Calculated properties

| Crystal | Symmetry | System | Method | Theoretical band gap [eV] | observed |
|---|---|---|---|---|---|
| tetragonal Mg2Pb | P4_2/mnm | - | hybrid DFT (HSE06) | 0.00 | - |
| trigonal CsTiMoO4(AsO4) | P3 | - | DD-r2SCANH with spin-orbit coupling | 6.03 | - |
| Sr2HfSi2O8 | R-3m | - | r2SCAN+rVV10 | 3.69 | - |
| cubic Y2Ru | Fm-3m | nonmagnetic calculation | DFT (r2SCAN) | 0.00 | - |
| trigonal As2S3 | P-3m1 | - | r2SCAN+rVV10 | 1.03 | As2S3 (amorphous, glass): band gap = 2.5 eV |
| As2Te3 | Pnma | - | HSE06+D3 | 0.54 | As2Te3 (monoclinic, C2/m): band gap = 1.0 eV (0 K) |
| tetragonal SiSe4 | P-4 | - | r2SCAN+rVV10 | 0.77 | - |
| hexagonal Tl3BSe3 | P6_3/m | - | hybrid DFT (HSE06) | 2.14 | - |
| orthorhombic La2CuSbSe5 | Pnma | - | hybrid DFT (HSE06) | 1.14 | - |
| monoclinic Ti4Ta2O13 | C2/c | - | r2SCANh | 3.82 | - |
| triclinic Mg5Al6O14 | P-1 | - | DD-RSH-CAM | 8.83 | - |
| tetragonal FeRu2Al4Si | P4/mmm | - | DFT (r2SCAN) | 0.00 | - |